At the optB88-vdW//rev-vdW-DF2 level, Ni(CO)4 on Ni/Si-terminated NiSi(111) with 5.2 preadsorbed Cl atoms/nm² (simulation cell of 1.16 nm² in the surface plane) (remark: the same calculation in rev-vdW-DF2 missed its lab check on clean surfaces; an adsorbed state may be short-lived; it binds differently on the clean surface) shows an adsorption energy difference from the bare surface (positive if weaker) of 0.56 eV. According to rev-vdW-DF2, the TaBr5 adsorbate on the Si termination of TaSi2(10-12) with an existing CH3 adlayer (6.5 CH3 nm⁻²) (simulation cell of 1.53 nm² in the surface plane) (remark: this method missed its lab check on clean surfaces; the surface itself rearranges; an adsorbed state may be short-lived; the clean surface was searched harder than the layer; it binds differently on the clean surface) has an adsorption energy difference from the bare surface (positive if weaker) of 1.45 eV. At the r2SCAN+rVV10//rev-vdW-DF2 level, SiH2Cl on Si-terminated tetragonal MoSi2(112) with 1.8 C6H6 nm⁻² preadsorbed (simulation cell of 1.65 nm² in the surface plane) (remark: the same calculation in rev-vdW-DF2 missed its lab check on clean surfaces; an adsorbed state may be short-lived; the clean surface's cell may differ in width) shows an adsorption energy difference from the bare surface (positive if weaker) of 0.19 eV. At the RPBE//rev-vdW-DF2 level, Si3H8 adsorbed on Si-terminated MnP-type RhSi(011) (axes b < a < c) precovered with 4.4 CH2CHCH2 per nm² (simulation cell of 1.58 nm² in the surface plane) (remark: the same calculation in rev-vdW-DF2 missed its lab check on clean surfaces; an adsorbed state may be short-lived; it may split as it lands; it binds differently on the clean surface) shows an adsorption energy difference from the bare surface (positive if weaker) of 0.32 eV. At the RPBE//rev-vdW-DF2 level, CH3OH on C2H5/Ru(0001) at a precoverage of 5.9 C2H5/nm² (simulation cell of 1.02 nm² in the surface plane) (remark: the same calculation in rev-vdW-DF2 missed its lab check on clean surfaces; it binds differently on the clean surface) shows an adsorption energy difference from the bare surface (positive if weaker) of 0.32 eV. According to RPBE//rev-vdW-DF2, MoO2Br2 adsorbed on the Si-terminated Mo3Si(110) surface pre-covered by 5.9 I nm⁻² (simulation cell of 1.35 nm² in the surface plane) (remark: the same calculation in rev-vdW-DF2 missed its lab check on clean surfaces; the layer rearranges into a higher form than its reference, and a lower one may exist; it may split as it lands) has an adsorption energy difference from the bare surface (positive if weaker) of 3.09 eV. According to optB88-vdW//rev-vdW-DF2, NbBr5 adsorbed on Si-terminated NbSi2(10-12) precovered with 6.5 Br per nm² (1.53 nm² cell) (remark: the same calculation in rev-vdW-DF2 missed its lab check on clean surfaces; the surface itself rearranges; an adsorbed state may be short-lived; it may split as it lands; it binds differently on the clean surface) has an adsorption energy difference from the bare surface (positive if weaker) of 1.97 eV. At the r2SCAN+rVV10//rev-vdW-DF2 level, the WF6 adsorbate on a tetragonal WSi2(112) slab with Si termination and a pre-existing I adlayer of 4.8 atoms nm⁻² (simulation cell of 1.24 nm² in the surface plane) (remark: the same calculation in rev-vdW-DF2 missed its lab check on clean surfaces; it binds differently on the clean surface) shows an adsorption energy difference from the bare surface (positive if weaker) of 1.16 eV. At the optB88-vdW//rev-vdW-DF2 level, Al(CH3)2Cl on Al/Sc-terminated Al3Sc(111) with 2.5 Me-amd nm⁻² preadsorbed (2.03 nm² cell, Me-amd: N,N'-dimethylacetamidinate) (remark: the same calculation in rev-vdW-DF2 missed its lab check on clean surfaces; an adsorbed state may be short-lived; the clean surface's cell may differ in width; it binds differently on the clean surface) shows an adsorption energy difference from the bare surface (positive if weaker) of 0.12 eV. According to optB88-vdW//rev-vdW-DF2, Si3H8 on Si-terminated C54 TiSi2(111) with a preadsorbed fluorine density of 13.2 × 10¹⁴ atoms/cm² (simulation cell of 1.36 nm² in the surface plane) (remark: the same calculation in rev-vdW-DF2 missed its lab check on clean surfaces; the surface itself rearranges; the layer rearranges into a lower form than its reference; it may split as it lands; an adsorbed state may be short-lived; the layer has a lower arrangement that the search missed; the search may have missed a lower arrangement of the layer; may include a further rebuilding of the surface; the layer is metastable; it binds differently on the clean surface) has an adsorption energy difference from the bare surface (positive if weaker) of 0.14 eV. At the r2SCAN+rVV10//rev-vdW-DF2 level, CH3CH2O adsorbed on Ir(111) precovered with 1.9 (MeCp) per nm² (1.61 nm² cell) (remark: the same calculation in rev-vdW-DF2 missed its lab check on clean surfaces; the clean surface's cell may differ in width) shows an adsorption energy difference from the bare surface (positive if weaker) of 0.20 eV. At the rev-vdW-DF2 level, atomic H adsorbed on Co/Si-terminated CoSi(100) precovered with 3.2 Me-amd per nm² (1.56 nm² cell, Me-amd: N,N'-dimethylacetamidinate) (remark: this method missed its lab check on clean surfaces; the layer rearranges into a lower form than its reference; the clean surface's cell may differ in width) shows an adsorption energy difference from the bare surface (positive if weaker) of -0.14 eV. At the RPBE//rev-vdW-DF2 level, MoCl4 adsorbed on Mo(110) precovered with 3.6 C2H5 per nm² (1.12 nm² cell) (remark: the same calculation in rev-vdW-DF2 missed its lab check on clean surfaces; it may split as it lands; an adsorbed state may be short-lived) shows an adsorption energy difference from the bare surface (positive if weaker) of 1.84 eV. At the r2SCAN+rVV10//rev-vdW-DF2 level, AlCl3 on Al/Rh-terminated RhAl(110) with 5.9 preadsorbed Cl atoms/nm² (simulation cell of 1.01 nm² in the surface plane) (remark: the same calculation in rev-vdW-DF2 missed its lab check on clean surfaces; an adsorbed state may be short-lived; it may split as it lands) shows an adsorption energy difference from the bare surface (positive if weaker) of 1.00 eV. According to r2SCAN+rVV10//rev-vdW-DF2, I atom on Rh(111) precovered with 2.5 N,N′-dimethylacetamidinate (Me-amd) groups per nm² (1.57 nm² cell, Me-amd: N,N'-dimethylacetamidinate) (remark: the same calculation in rev-vdW-DF2 missed its lab check on clean surfaces; the slab's lower magnetic state isn't used; the clean surface's cell may differ in width) has an adsorption energy difference from the bare surface (positive if weaker) of -0.04 eV. At the r2SCAN+rVV10//rev-vdW-DF2 level, SiH3CH3 on CoSi2(111), Si termination, precovered with 4.0 (Cp) per nm² (simulation cell of 1.49 nm² in the surface plane) (remark: the same calculation in rev-vdW-DF2 missed its lab check on clean surfaces; the layer has a lower arrangement that the search missed; the clean surface's cell may differ in width) shows an adsorption energy difference from the bare surface (positive if weaker) of -0.08 eV. At the optB88-vdW//rev-vdW-DF2 level, the RuF5 adsorbate on the Al termination of RuAl(100) with an existing CH3 adlayer (5.6 CH3 nm⁻²) (simulation cell of 1.07 nm² in the surface plane) (remark: the same calculation in rev-vdW-DF2 missed its lab check on clean surfaces; the layer rearranges into a higher form than its reference, and a lower one may exist; it may split as it lands) shows an adsorption energy difference from the bare surface (positive if weaker) of 1.56 eV. At the r2SCAN+rVV10//rev-vdW-DF2 level, atomic H adsorbed on Al-terminated θ-CuAl2(001) precovered with 2.2 Me-amd per nm² (1.83 nm² cell, Me-amd: N,N'-dimethylacetamidinate) (remark: the same calculation in rev-vdW-DF2 missed its lab check on clean surfaces; the layer has a lower arrangement that the search missed; the clean surface's cell may differ in width) shows an adsorption energy difference from the bare surface (positive if weaker) of -0.19 eV. At the r2SCAN+rVV10//rev-vdW-DF2 level, Ni(CO)4 on Al/Ni-terminated NiAl(110) with 12.8 preadsorbed Al atoms/nm² (simulation cell of 0.94 nm² in the surface plane) (remark: the same calculation in rev-vdW-DF2 missed its lab check on clean surfaces; the surface itself rearranges; an adsorbed state may be short-lived; the clean surface was searched harder than the layer) shows an adsorption energy difference from the bare surface (positive if weaker) of 1.36 eV. At the optB88-vdW//rev-vdW-DF2 level, Ru(CH3C(CH)C(CH2)CH3) adsorbed on Ru/Si-terminated CsCl-type RuSi(110) precovered with 14.4 Si per nm² (simulation cell of 0.97 nm² in the surface plane) (remark: the same calculation in rev-vdW-DF2 missed its lab check on clean surfaces; the surface itself rearranges; an adsorbed state may be short-lived; it binds differently on the clean surface) shows an adsorption energy difference from the bare surface (positive if weaker) of -1.36 eV. According to optB88-vdW//rev-vdW-DF2, Al(CH3)3 adsorbed on the Al-terminated Al3Ti(110) surface pre-covered by 15.0 F nm⁻² (simulation cell of 1.4 nm² in the surface plane) (remark: the same calculation in rev-vdW-DF2 missed its lab check on clean surfaces; the surface itself rearranges; an adsorbed state may be short-lived; the layer has a lower arrangement that the search missed; may include a further rebuilding of the surface; it binds differently on the clean surface) has an adsorption energy difference from the bare surface (positive if weaker) of 0.02 eV. According to rev-vdW-DF2, Al(CH3)2 adsorbed on Al-terminated γ-TiAl(110) precovered with 4.4 N(CH3)2 per nm² (1.37 nm² cell) (remark: this method missed its lab check on clean surfaces; the layer rearranges into a higher form than its reference, and a lower one may exist; an adsorbed state may be short-lived) has an adsorption energy difference from the bare surface (positive if weaker) of 0.32 eV.